* MgTe (space group F-43m), Fe on Mg's site: r2SCAN+rVV10 with HSE06 band edges (+/0) CTL above the VBM 0.87 eV, (+/0) CTL below the CBM 2.46 eV, (0/-) CTL above the VBM 2.57 eV, (0/-) CTL below the CBM 0.76 eV
* AlCa3P3 (space group Pnma, orthorhombic), Co incorporated on the Al sublattice: r2SCAN with HSE06 band edges 300 K emission peak width (FWHM) for capture of a CBM electron by the 0 charge state 0.31 eV
* corundum (Al2O3), C incorporated on the Al sublattice complexed with Si incorporated on the Al sublattice: HSE06 E_b (positive = bound) for (C_Al-Si_Al)^••• from C_Al^•• + Si_Al^• -0.13 eV, E_b (positive = bound) for (C_Al-Si_Al)^•• from C_Al^• + Si_Al^• 0.40 eV, E_b (positive = bound) for (C_Al-Si_Al)^• from C_Al^× + Si_Al^• 0.76 eV, E_b (positive = bound) for (C_Al-Si_Al)^× from C_Al′ + Si_Al^• 1.06 eV
* Ca2MgNi2(001) surface (space group Immm, orthorhombic), terminated by Ca over MgNi2: r2SCAN electron work function 2.41 eV